Computed values

| Compound | Case | Method | Remark | ΔE‡ relative to the adsorbed state [eV] | Saddle-point energy relative to the separated reactants [eV] | Reverse barrier [eV] |
|---|---|---|---|---|---|---|
| amorphous SiO2 with 4.1 OH per nm² | etch step (*O)2SiF2 + HCl(g) → (*O)SiClF2 + *OH (HCl breaking the Si-O back bond), at a site where one Si atom starts bonded to F at 1.58, F at 1.58, O at 1.59, O at 1.61 Å, 1.45 nm² cell | rev-vdW-DF2//r²SCAN+rVV10 | r2SCAN+rVV10 missed its lab check on barriers; one patch of a glass that a learned potential made; one site of one small amorphous model; the reference surface relaxed to a lower form; the surface is metastable, as it has a lower form | 1.33 | 1.01 | 0.73 |